DFT results

LAK on r2SCAN geometries gives a Ga atom (bonded to 4 O; 3.07 Å from the defect) at interstitial H (charge +1; as a hydroxyl; nearest metals Ga at 2.5 Å, Ga at 2.6 Å, Ga at 2.7 Å, Zn at 2.9 Å and Ga at 2.9 Å) in amorphous Ga-Zn-O with Ga:Zn = 2:1 (remark: such values missed their lab check; a learned potential made the glass; includes a lasting rearrangement of the glass; the sign means little, as η is near 1) a ⁷¹Ga C_Q of 9.8 MHz. r2SCAN meta-GGA predicts that a Ga atom (bonded to 5 O; 3.55 Å from the defect) at an O vacancy (charge +2; the missing O was bonded to 3 Ga; nearest metals Ga at 1.8 Å, Ga at 2.0 Å, Ga at 2.4 Å, Ga at 3.2 Å and Ga at 3.2 Å) in amorphous Ga-Zn-O with Ga:Zn = 5:1 (remark: such values missed their lab check; a learned potential made the glass; the sign means little, as η is near 1) has a ⁷¹Ga C_Q of -16.1 MHz and an EFG asymmetry parameter η of 0.98. r2SCAN meta-GGA predicts that a Ga atom (bonded to 5 O; 3.07 Å from the defect) at interstitial H (charge +1; as a hydroxyl; nearest metals Ga at 2.4 Å, Ga at 2.4 Å, Ga at 3.0 Å, Ga at 3.1 Å and In at 3.4 Å) in amorphous In-Ga oxide (In:Ga = 1:2) (remark: such values missed their lab check; a learned potential made the glass) has a ⁷¹Ga C_Q of -24.5 MHz and an EFG asymmetry parameter η of 0.19. LAK on r2SCAN geometries gives a Ga atom (bonded to 4 O at 1.83 to 1.85 Å) in amorphous In-Ga-O with In:Ga = 1:5 (melt-quench model no. 6, without defects) (remark: such values missed their lab check; a learned potential made the glass) a ⁷¹Ga C_Q of 5.3 MHz. r2SCAN meta-GGA predicts that a Ga atom (bonded to 5 O; 3.06 Å from the defect) at an O vacancy holding one H (charge -1; as H on metal; the missing O was bonded to 3 Ga; nearest metals Ga at 1.9 Å, Ga at 1.9 Å, Ga at 2.0 Å, Ga at 2.6 Å and Ga at 3.2 Å) in amorphous form of Ga2O3 (remark: such values missed their lab check; a learned potential made the glass; metals trap two of the electrons) has a ⁷¹Ga C_Q of -15.5 MHz and an EFG asymmetry parameter η of 0.60.